MS0 predicts that neutral Cl(i) in monoclinic Cd3AsCl2Br in Pm, monoclinic (28 atoms per supercell, pure elements as reference) (remark: doubtful: it includes the strain energy of another functional's geometry) has a formation energy E_f of -0.35 eV.

PET-MAD-S 1.6 (machine-learned potential) predicts that neutral V(As) (site 1 of 2) in triclinic Sc6SbAs3S2 in P-1, triclinic (36 atoms per supercell, pure elements as reference) has a formation energy E_f of 3.78 eV.